We ran GGA-PBEsol on a neutral Ni interstitial (Ni(i)) in Ni16Ti6Ge7 [Fm-3m] (supercell size: 29 atoms) and found that its density of states within about 0.4 eV of the Fermi energy is 0.669 states/eV per atom.

When substitutional Li on the Ca site (Li(Ca)) (site 1 of 2) in ZnCa2Ge3H2 [Pm] (site fraction 1/8) is calculated with GGA-PBE, the density of states within about 0.4 eV of the Fermi energy is 0.113 states/eV per atom.

When MoGeSi [I4mm] is calculated with GGA-PBE, the density of states within about 0.4 eV of the Fermi energy is 0.190 states/eV per atom.

When Ni2Fe3 [P4/mmm] is calculated with PW91, the density of states within about 0.4 eV of the Fermi energy is 0.741 states/eV per atom, the degree of spin polarisation around E_F is -46.91 % and the highest spin moment of any atom is 2.661 μ_B. When Fe0.6Ni0.4 (alloy, Fm-3m) is measured, the ordered moment is 2.44 μB (polycrystal, for Fe, 298 K, disordered, neutron scattering).

We ran GGA-PBE on a neutral Ga antisite on the Sb site (Ga(Sb)) (site 1 of 5) in ordered Ga0.6In0.4Sb [R3m] (supercell size: 30 atoms) and found that its density of states within about 0.4 eV of the Fermi energy is 0.179 states/eV per atom.

We ran GGA-PBE on Nb4TaHfN6 [Amm2] and found that its density of states within about 0.4 eV of the Fermi energy is 0.276 states/eV per atom.

We ran GGA-PBEsol on GaAl11Mo3Ti3 [Cm] (long dopant–dopant distance) (remark: doubtful: the cells may differ in a second way, such as a distortion that only some of them made, so their differences needn't come from the stated change) and found that its density of states within about 0.4 eV of the Fermi energy is 0.611 states/eV per atom.

We ran GGA-PBEsol on TiNbW2Al12 [I4/mmm] and found that its density of states within about 0.4 eV of the Fermi energy is 0.325 states/eV per atom, its VRH shear modulus G is 98.60 GPa, its E_Hill is 239.0 GPa, its ω_max(Γ) of the simulation cell is 408.8 cm-1 and its E_mix (ref. TiWAl6 and NbWAl6, both P4/mmm) is -4.683 meV atom⁻¹.